{"compound": "reaction Ru(CH3)Cp(CO)2* + O* → Ru(CH3)Cp(CO)* + CO2* on Ru(0001)", "method": "RPBE//rev-vdW-DF2", "remark": "a lower path, on which other bonds change too, may exist", "activation barrier with respect to the separately adsorbed reactants [eV]": 1.81}
{"compound": "wurtzite-structure Al0.75Sc0.25N containing 2.08 at.% calcium and 2.08 at.% zirconium relative to total cations", "system": "stress-free, one quasi-random Al34Sc12ZrCaN48 cell", "method": "DFT-r2SCAN", "remark": "the same calculation in r2SCAN+rVV10 missed its lab check", "high-frequency relative permittivity ε∞ perpendicular to c": 4.88, "high-frequency relative permittivity ε∞ along c": 5.09}
{"compound": "the reaction CCHCHCHCO* → CCHCHCHC* + O* on Rh(111)", "method": "harmonic transition-state theory on r2SCAN+rVV10//rev-vdW-DF2", "remark": "the same calculation in rev-vdW-DF2 missed its lab check on barriers; the slab's lower magnetic state isn't used", "log10 of the forward rate coefficient in s⁻¹ at 200 °C": -2.2, "log10 of the forward rate coefficient in s⁻¹ at 300 °C": 0.6, "log10 of the forward rate coefficient in s⁻¹ at 400 °C": 2.5, "log10 of the reverse rate constant in s⁻¹ at 300 °C, per site at unit coverages": -2.8}
{"compound": "α-cristobalite SiO2(101) with 4.9 single silanols per nm²", "system": "etch step (*O)3SiF + H2O(g) + H2O(g) → (*O)2SiF(OH) + *OH + H2O(g) (H2O breaking the Si-O back bond, with a second H2O as the proton's relay), 1.63 nm² cell", "method": "r2SCAN+rVV10", "slab valence band maximum (VBM) including surface states, relative to vacuum, before reaction [eV]": -8.21, "vacuum-aligned LUMO level of the starting slab [eV]": -1.53, "change in outward dipole moment per cell from the initial surface to the transition state [e Å]": 0.27}
{"compound": "dissociative ionization of gaseous WF2(OH) into WF(OH) + F⁺ + 2 e⁻ by electron impact", "method": "r2SCAN-D4//ωB97X-D3(BJ)", "remark": "not checked against measurements; a ground state's spin is unsure", "thermodynamic threshold energy at 0 K [eV]": 23.33}
{"compound": "gas-phase reaction GeMe3(vinyl) → GeHMe3 + C2H2", "method": "ωB97M(2)//PBE0-D3(BJ)", "remark": "not checked against measurements", "ΔH_rxn at 298 K [kJ/mol]": 163.7}
{"compound": "tungsten monocarbide", "space_group": "P-6m2, no. 187", "system": "vacancy-mediated tungsten self-diffusion, self-diffusion, rich limits set by the pure elements or spontaneous vacancies, ignoring other compounds", "method": "PBEsol on r2SCAN geometries", "remark": "the same calculation in r2SCAN missed its lab check; diffusion in real samples may be far faster", "activation energy for diffusion including vacancy formation in the tungsten-rich limit [eV]": 10.81, "activation energy for diffusion including vacancy formation in the carbon-rich limit [eV]": 10.32}
{"compound": "amorphous TiO2 with 4.1 OH per nm²", "system": "reaction OH* + BuPO3H2 → O2P(OH)Bu* + H2O (BuPO3H2 = butylphosphonic acid), 1.46 nm² cell, gas at 10 Pa", "method": "transition-state theory on rev-vdW-DF2//r2SCAN+rVV10", "remark": "this method missed its lab check on sticking probabilities; an upper limit; no saddle was found; one patch of a glass that a learned potential made; other bonds change too; the path is probably at a poor site; with estimated vibrations", "log10 of the net rate per site in s⁻¹ at 150 °C, for this reaction in the absence of competing ones": 4.3, "log10 of the net rate per site in s⁻¹ at 250 °C, for this reaction in the absence of competing ones": 4.3, "log10 of the net rate per site in s⁻¹ at 350 °C, for this reaction in the absence of competing ones": 4.3, "log10 of the net rate per site in s⁻¹ at 450 °C, for this reaction in the absence of competing ones": 4.2}
{"compound": "amorphous InGaZnO4 (cooled at 270 K/ps)", "system": "O atom (of a hydroxyl; neighbours Ga at 1.85 Å (which has 4 O), Ga at 1.99 Å (5 O); H at 0.982 Å; 0.98 Å from the defect) at interstitial H (charge +1; as a hydroxyl; nearest metals Ga at 2.3 Å, Zn at 2.5 Å, Zn at 2.6 Å, Ga at 2.6 Å and Zn at 2.8 Å)", "method": "LAK ΔSCF on r2SCAN geometries", "remark": "a learned potential made the glass; includes a lasting rearrangement of the glass; without the cell's charged background, about 0.2 eV higher per unit of positive charge", "O 1s binding energy relative to the average for oxygen in the defect-free film [eV]": 1.73}
{"compound": "amorphous MoO3 with 4.1 OH per nm² (a model of molybdenum's native oxide)", "system": "reaction C6H6N* + H2O → aniline + OH* at a full inhibitor layer of aniline (bound by aniline + OH* → C6H6N* + H2O; 2.7 per nm²), 1.46 nm² cell", "method": "optB88-vdW//r2SCAN+rVV10", "remark": "r2SCAN+rVV10 missed its lab check on layers' densities and losses; one patch of a glass that a learned potential made", "energy of the separated products relative to the separated reactants [eV]": 0.35}
{"compound": "amorphous oxide with a metal composition of In:Ga:Zn = 1:1:4", "system": "H atom (of a hydroxyl; nearest O at 0.974 and 2.06 Å; its O has Zn at 2.01 Å (which has 4 O), Zn at 2.02 Å (4 O), Zn at 2.17 Å (4 O)) at an O vacancy holding two H (charge +2; as one H on metal and a hydroxyl; the missing O was bonded to 1 Ga and 2 Zn; nearest metals Ga at 1.8 Å, Zn at 1.9 Å, Zn at 2.9 Å, Ga at 3.3 Å and Zn at 3.4 Å)", "method": "DFT-r2SCAN", "remark": "such values missed their lab check, which had only other elements; a learned potential made the glass", "nuclear quadrupole coupling constant C_Q of ²H [MHz]": 0.273, "ηQ": 0.02}
{"compound": "gas-phase SiH4 activation by Pt(CH3)2 through oxidative addition to yield PtH(SiH3)(CH3)2", "method": "r2SCAN-D4//ωB97X-D3(BJ)", "remark": "the same calculation in ωB97M-V missed its lab check on transition metals' reaction enthalpies; a species has a lower, rearranged form; the bond is only partly broken in the product", "ΔrH(298 K) [kJ/mol]": -97.6}